First-principles data

Q: What does PET-MAD-S 1.6 (machine-learned potential) give for rhombohedral MoRu11 (space group R32)?
A: The cell volume per atom is 13.7 Å3/atom.